At the r²SCAN+rVV10 level, the band of the Co-C stretch of C bonded to Co, O and three Ru (one mode per cell) at the reacting site after the step CoCp(CO)2 → Co(C5H5)(CO)* + CO* on pristine Ru(0001) (computational cell 1.0 nm² in area) (remark: the product may have lower forms) shows a mean length of the stretching bonds of 1.795 Å, a Cartesian force constant between the bond's two atoms (along the bond) of 10.8 eV/Å² and a share of the named motion in the band of 46 %. At the rev-vdW-DF2 level, the band of the O-H stretch of OH bonded to Hf (the highest in wavenumber of 3 such; one mode per cell) at the reacting site before the step Hf-O-H* + Hf(NMe2)4 → Hf-O-Hf(NMe2)3* + HNMe2 (earlier: HfCl4 binds at O-H and loses Cl as HCl, then H2O replaces the grafted group's Cl with OH, releasing HCl (three times)) on α-cristobalite SiO2(101) with 4.9 single silanols per nm² (1.6 nm² cell) shows a mean length of the stretching bonds of 0.964 Å. According to r²SCAN+rVV10, the band of the antisymmetric C-H stretch of CH2 bonded to two C (mixed with the antisymmetric C-H stretch of CH3 bonded to C; one mode per cell) at the reacting site after the step N-H* + Si(nPr)(OMe)3 → N-Si(nPr)(OMe)2* + MeOH on NH2/NH-terminated β-Si3N4(0001) (6.0 NH2 nm⁻², 6.0 NH nm⁻²) (computational cell 1.5 nm² in area) (remark: the product may have lower forms) has a mean length of the stretching bonds of 1.096 Å, a Cartesian force constant between the bond's two atoms (along the bond) of 28.8 eV/Å² and a share of the named motion in the band of 61 %. At the r²SCAN+rVV10 level, the band of the C-C stretch of CH3 bonded to C (mixed with the rock of CH3 bonded to C; the higher in wavenumber of 2 such; one mode per cell) at the reacting site after the step Ge-H* + Hf(NEtMe)4 → Ge-Hf(NEtMe)3* + HNEtMe on H/Ge(100)-(2×1) at 1 ML coverage (one H on each dimerized Ge) (computational cell 1.3 nm² in area) (remark: the product may have lower forms) shows a mean length of the stretching bonds of 1.526 Å, a Cartesian force constant between the bond's two atoms (along the bond) of 17.5 eV/Å² and a share of the named motion in the band of 29 %. According to r²SCAN+rVV10, the band of the antisymmetric C-H stretch of CH3 bonded to C (the lower in wavenumber of 2 such; 4 modes per cell) at the reacting site after the step Si-H* + Ir(acac)3 → Si-Ir(acac)2* + Hacac on Si(100)-(2×1), with one H on each dimer atom (1.2 nm² cell) (remark: the product may have lower forms) has a mean length of the stretching bonds of 1.093 Å and a Cartesian force constant between the bond's two atoms (along the bond) of 29.9 eV/Å². According to DFT-PBEsol, the band of the C-H stretch of CH3 bonded to N (the higher in wavenumber of 2 such; 2 modes per cell) at the reacting site before the step NMe2* → NMe* + CH3* (earlier: NMe2 is adsorbed alone) on pristine Mo(110) (computational cell 1.1 nm² in area) has a mean length of the stretching bonds of 1.110 Å. At the DFT-PBEsol level, the band of the Zr-O stretch of OH bonded to Hf and Zr (mixed with the bend of OH bonded to Hf and Zr; one mode per cell) at the reacting site after the step O-H* + ZrCl4 → O-ZrCl3* + HCl on hydroxylated monoclinic HfO2(-111), with 2.3 terminal OH and 2.3 bridging OH per nm² (1.3 nm² cell) (remark: the product may have lower forms) shows a mean length of the stretching bonds of 2.065 Å. According to DFT-PBEsol, the band of the antisymmetric C-H stretch of CH3 bonded to Al (4 modes per cell) at the reacting site before the step O-H* + O-AlMe2* → (O)2AlMe* + CH4 (earlier: AlMe3 monomer binds at O-H and loses Me as CH4) on InGaZnO4 (amorphous, surface OH: 6.9 nm⁻²) (computational cell 1.2 nm² in area) (remark: one small patch, and a learned potential made the glass) has a mean length of the stretching bonds of 1.107 Å. According to r²SCAN+rVV10, the band of the O-H stretch of hydrogen-bonded OH bonded to Ti (the lower in wavenumber of 2 such; 2 modes per cell) on anatase TiO2(001) with a terminal OH density of 4.7 nm⁻² (computational cell 1.3 nm² in area) (remark: the real surface's full reconstruction is left out) has a mean length of the stretching bonds of 1.002 Å, a Cartesian force constant between the bond's two atoms (along the bond) of 30.7 eV/Å² and a hydrogen-bond length from H to O of 1.57 Å. At the DFT-PBEsol level, the band of the O-H stretch of weakly hydrogen-bonded OH bonded to Si (3 modes per cell) at the reacting site after the step O-H* + HfCl4 → O-HfCl3* + HCl on fully OH-covered Si-face 4H-SiC(0001) surface (one OH on each surface Si) (computational cell 1.0 nm² in area) (remark: an idealized termination; the product may have lower forms) shows a mean length of the stretching bonds of 0.982 Å.